[r2SCAN+rVV10] extra hydrogen atom in an interstitial position near the boundary between HfO2 (amorphous) and MoS2 (monolayer), 0.2 Å into the amorphous HfO2 from interface 1, bonded to 1 O at charge +1, bonded to 1 Hf at charge -1, Fermi level at the VBM of monolayer MoS2, against H2 molecules (remark: one site in one model; not checked against measurements): ΔEf, charge state +1 = -2.14 eV, ΔEf, charge state -1 = 2.43 eV
[ωB97M-V//ωB97X-D3(BJ)] C2H4 neutral loss (TaCl5(C2H4)⁻ → TaCl5⁻, gas phase) (remark: not checked against measurements): ΔE_diss(0 K) = 0.42 eV
[r2SCAN] HfSiO4 in I41/amd, interstitial Mg, in the lowest form on its migration path (remark: not checked against measurements): V_rel (q = +2, EF = VBM) = 8.4 Å^3, relaxation volume (charge state +2, electron reservoir at the CBM) = 16.4 Å^3
[PBEsol] monoclinic Hf0.5Zr0.5O2, space group P21/c, doped with aluminum (18.8% of cation sites) and containing 4.69% compensating oxygen vacancies, stress-free, one quasi-random Hf13Zr13Al6O61 cell (remark: not checked against measurements): mean optical dielectric constant = 4.80